First-principles data

## Fe2TiSi in Fm-3m, cubic, Al atom occupying a Si lattice site, optimal growth conditions for forming the defect
r2SCAN with HSE06 band edges results
formation energy at the VBM for charge state 0: 0.61 eV
formation energy at the VBM for charge state -1: 0.62 eV

## PdSO4 in C2/c, interstitial Li, in the growth that favours it most
r2SCAN with HSE06 band edges results
remark: further charges may be stable
defect formation energy with E_F halfway between the VBM and CBM: 1.22 eV

## Sr2V3O8 in C2/m, (110) surface, ending in O over O and SrV, from the bulk band edges
HSE results
electron affinity: 2.87 eV

## A15 trivanadium silicide(110) in Pm-3n, cubic, Si termination above V and, on the other side, V termination above V and V
r²SCAN results
mean specific surface energy: 2.65 J m-2
mean direction-averaged surface stress (tensile positive): 2.1 N/m

## ordered SnSe1.5S0.5 in P-1, triclinic
r2SCAN+rVV10 results
monolayer ionization energy: 6.44 eV
monolayer electron affinity: 5.27 eV
layer height h from lowest to highest nucleus: 3.19 Å
layer strain upon isolation from the bulk: -0.2 %
interlayer distance in the bulk crystal: 6.29 Å
shortest distance between atoms in adjacent layers: 3.79 Å

## CrTiMoO6(210) in P42nm, tetragonal, 3 O termination above 3 O, CrTiMo and 3 O, from the bulk band edges
r2SCAN+U results
ionisation energy: 6.64 eV

## CaMoSiO5(110) in C2/c, monoclinic, O termination above CaSiO, from the bulk band edges
r2SCAN+U results
electron affinity: 5.31 eV

## Al7BN8 in Cm, monoclinic, antisite N on the B sublattice
DD-RSH-CAM results
(2+/+) CTL above the VBM: 1.30 eV
(2+/+) CTL below the CBM: 4.66 eV
(−/2−) CTL above the VBM: 4.36 eV
(−/2−) CTL below the CBM: 1.60 eV